Calculated properties

Formula; Symmetry; Case; Method; Work function φ [eV]
pyrite IrO2; -; (210) face; DFT-r2SCAN; 5.72
Ti3Ru3SiP2; P-62m, #189; (10-11) face; r2SCAN+rVV10; 3.72
Ti6PbTe; Pm-3, #200; (210) face; r2SCAN+rVV10; 3.86
V3B8; Fmmm; (011) surface; DFT-r2SCAN; 4.28